InAlSe2 (R3m)
functional: r²SCAN
second-order elastic constant C44: 23.71 GPa
Poisson's ratio (Voigt–Reuss–Hill average): 0.256
vL (polycrystal): 4.027 km/s
isotropic aggregate VS: 2.307 km/s
elastic-constant Debye temperature TD: 267.0 K

Nb5Mn4Ru (P4/mmm)
functional: MACE-MPA-0 (machine-learned potential)
second-order elastic constant C44: 63.07 GPa
Poisson's ratio (Voigt–Reuss–Hill average): 0.349
vL (polycrystal): 6.073 km/s
isotropic aggregate VS: 2.928 km/s
elastic-constant Debye temperature TD: 399.4 K

CdHgZn2Te4 (P-4m2)
functional: PET-OMAD-S (machine-learned potential)
second-order elastic constant C44: 24.03 GPa
Poisson's ratio (Voigt–Reuss–Hill average): 0.326

Co3Pt2Al (P4/mmm)
functional: EAM (force field)
second-order elastic constant C44: 80.68 GPa
Poisson's ratio (Voigt–Reuss–Hill average): 0.347
vL (polycrystal): 4.442 km/s
isotropic aggregate VS: 2.148 km/s
elastic-constant Debye temperature TD: 304.6 K